Simulation summary

1. TiMo6Se8 (space group #148): DFT-r2SCAN bulk modulus B_0 70 GPa
2. BaSrTiF6 (space group P21): r2SCAN+U maximum local magnetic moment 1.38 μ_B, magnetization 0.00 T, FM stabilisation energy against the most favourable competing order -6 meV per magnetic atom
3. Li4AlBO2N2 (space group #59), (001)-oriented surface: DFT-r2SCAN surface energy γ 1.0 J m-2
4. Fe8O9(OH)6 (space group C2), couplings: orders-hse06, transition: Néel, kelvin: 300: UppASD on a fit to orders in HSE06 maximum spin-wave frequency at 300 K 22.6 THz, magnon linewidth at the top of the spin-wave spectrum (300 K) 1.7 THz, antiferromagnetic ordering temperature T_N taken for the spin dynamics 746 K
5. Fe2Ni (space group I4/mmm): DFT-r2SCAN shear modulus G 41 GPa, Young's modulus of elasticity 114 GPa
6. Co5Pd3 (space group #166): DFT-r2SCAN ρ 10.14 g/cm^3, decomposition energy ΔE_d (compound minus competing phases) 91 meV per atom, crystal binding energy relative to isolated atoms 4.41 eV per atom, N(E_F) 0.81 per eV per atom
7. Mo4RhB4 (space group C2/m): PET-MAD, harmonic, on a structure that the potential relaxed and DFT didn't lowest Γ-point optical phonon frequency from a machine-learned potential (negative if imaginary) 93 cm^-1, ML-potential frequency of the top Gamma-point phonon excluding the LO shift 673 cm^-1, lowest phonon frequency at cell-doubling wavevectors from a machine-learning potential (negative if imaginary) 49 cm^-1, largest imaginary phonon frequency from a machine-learning potential (given as negative, 0 if none) 0 cm^-1, highest phonon frequency from a machine-learned interatomic potential 677 cm^-1, average vibrational frequency calculated with a machine-learned force field 342 cm^-1
8. SrMn(CO3)2 (space group P21/c): r2SCAN+U volume per atom 12 Å^3/atom
9. MgZnGe2As3P (space group #1): DFT-HSE06 calculated band gap E_g 1.5 eV
10. Cr2RuS5 (space group #15): r2SCAN+rVV10 formation energy per atom -0.9 eV per atom
11. TiTcO4 (space group #13): r2SCAN+U formation energy per atom -2.5 eV per atom
12. Li2NiFe2O5 (space group P-1): r2SCAN+U volume per atom 9 Å^3/atom
13. BaY2Mg2C3 (space group #123): DFT-r2SCAN volume per atom 21 Å^3/atom
14. Mo2O3 (space group #60), double counting: following, bands: r2scan, kelvin: 600: r2SCAN+DMFT at 600 K, paramagnetic PM-state E_gap (DMFT) 0.0 eV, m*/m_band (DMFT) 1.35, Sommerfeld constant per formula unit calculated within DMFT 4.6 mJ/(mol K²), maximum persistent local moment μ_loc (one Cartesian component, paramagnetic DMFT) 0.20 μ_B, largest instantaneous local magnetic moment along one axis from DMFT 1.63 μ_B
15. TiW2B4 (space group #71): DFT-r2SCAN formation energy per atom -0.7 eV per atom
16. PbBiFeMoO6F (space group #9), (010)-oriented surface: r2SCAN+rVV10 (remark: perhaps lowered by a distortion) surface energy γ 0.6 J m-2